Task: estimate the PBEsol with the coupling to phonons result for CoNi3P8 (R-3).
Answer: Sommerfeld coefficient 11.13 mJ/(mol K²)

Q: What does PBEsol with the coupling to phonons give for Sc4Nb5C4N5 (P-3m1)?
A: The Sommerfeld coefficient is 19.65 mJ/(mol K²).

Task: estimate the PBEsol with the coupling to phonons result for NbAl₅ (No. 190).
Answer: Sommerfeld coefficient 19.38 mJ/(mol K²)

Task: estimate the PBEsol with the coupling to phonons result for SrGaSn (No. 156).
Answer: Sommerfeld coefficient 5.85 mJ/(mol K²)

Task: estimate the PBEsol with the coupling to phonons result for ZrNb₇ (No. 229).
Answer: Sommerfeld coefficient 71.12 mJ/(mol K²)

Task: estimate the PBEsol with the coupling to phonons result for ZrNb₂C₃ (No. 139).
Answer: Sommerfeld coefficient 8.11 mJ/(mol K²)

Q: What does PBEsol with the coupling to phonons give for HfTeS (P-3m1) (remark: relaxed again to a volume 9% smaller than its try's)?
A: The Sommerfeld coefficient is 3.31 mJ/(mol K²).

Q: What does PBEsol with the coupling to phonons give for Pb₃Sn (No. 176) (remark: relaxed again into space group P6_3/mmc)?
A: The Sommerfeld coefficient is 11.40 mJ/(mol K²).